crystal & system & theory & remark & La···O separation of the attacked centre and the leaving atom [Å] & d(La–O) between the attacked atom and the O from the molecule [Å] & r(O_mol···H_transferred) [Å] & distance of the transferred hydrogen atom from the leaving oxygen atom [Å] \\
\hline
LaAlO₃ glass & reaction La-O + H2O → La-OH + H-O of one molecule with one La-O bond, at one 2.67 Å bond picked as typical, with the attacked La bonded to 7 O, and the leaving O to 1 Al and 3 La at angles of 100°, 102° and 103° to the bond, in the product & r2SCAN+rVV10 & a learned potential made the glass; other bonds change too; the molecule falls apart with no barrier & 4.26 & 2.83 & 3.40 & 0.99 \\
La₂Si₂O₇ glass & reaction La-O + H2O → La-OH + H-O of one molecule with one La-O bond, at one 2.75 Å bond picked for a low transition state, with the attacked La bonded to 8 O, and the leaving O to 1 Si and 2 La at angles of 92° and 98° to the bond, with the molecule beside it, before it reacts & r2SCAN+rVV10 & a learned potential made the glass; other bonds change too & 2.89 & 3.11 & 1.01 & 1.63 \\